Compound; Symmetry; Case; Theory; Result
Ba2MnTe3; Pnma; -; SCAN; crystal density 5.35 g/cm³
VZn2Ga; P4/mmm; no spin; r2SCAN+rVV10; ΔHf -0.19 eV atom⁻¹